{"compound": "amorphous In-Ga-Zn oxide (In:Ga:Zn = 3:2:1)", "system": "24 Ga atoms, defect-free, quenched sample 4", "method": "HSE06 on r²SCAN geometries", "remark": "such values missed their lab check; a learned potential made the glass", "average magnitude of the ⁷¹Ga quadrupole coupling constant C_Q over all Ga atoms [MHz]": 18.5, "average absolute nuclear quadrupole coupling constant (C_Q) of ⁷¹Ga for the 14 sites with 4-fold oxygen coordination [MHz]": 15.8, "average absolute nuclear quadrupole coupling constant (C_Q) of ⁷¹Ga for the 10 sites with 5-fold oxygen coordination [MHz]": 22.4}
{"compound": "Ga-Zn-O in the amorphous phase (Ga:Zn at. ratio 1:2)", "system": "24 Ga atoms, sample 5, generated by quenching, no defect introduced", "method": "HSE06 on r²SCAN geometries", "remark": "such values missed their lab check; a learned potential made the glass", "average magnitude of the ⁷¹Ga quadrupole coupling constant C_Q over all Ga atoms [MHz]": 16.6, "average absolute nuclear quadrupole coupling constant (C_Q) of ⁷¹Ga for the 18 sites with 4-fold oxygen coordination [MHz]": 16.1, "average absolute nuclear quadrupole coupling constant (C_Q) of ⁷¹Ga for the 5 sites with 5-fold oxygen coordination [MHz]": 18.3}
{"compound": "In-Ga-O in the amorphous phase (In:Ga at. ratio 1:1)", "system": "36 Ga atoms, sample 7, generated by quenching, no defect introduced", "method": "DFT (r2SCAN)", "remark": "such values missed their lab check; a learned potential made the glass", "average magnitude of the ⁷¹Ga quadrupole coupling constant C_Q over all Ga atoms [MHz]": 17.1, "average absolute nuclear quadrupole coupling constant (C_Q) of ⁷¹Ga for the 25 sites with 4-fold oxygen coordination [MHz]": 16.6, "average absolute nuclear quadrupole coupling constant (C_Q) of ⁷¹Ga for the 11 sites with 5-fold oxygen coordination [MHz]": 18.2}
{"compound": "a-In–Ga–Zn–O with cation ratio In:Ga:Zn = 2:1:3", "system": "12 Ga atoms, sample 5, generated by quenching, no defect introduced", "method": "HSE06 on r²SCAN geometries", "remark": "such values missed their lab check; a learned potential made the glass", "average magnitude of the ⁷¹Ga quadrupole coupling constant C_Q over all Ga atoms [MHz]": 17.4, "average absolute nuclear quadrupole coupling constant (C_Q) of ⁷¹Ga for the 9 sites with 4-fold oxygen coordination [MHz]": 17.2, "average absolute nuclear quadrupole coupling constant (C_Q) of ⁷¹Ga for the 3 sites with 5-fold oxygen coordination [MHz]": 18.0}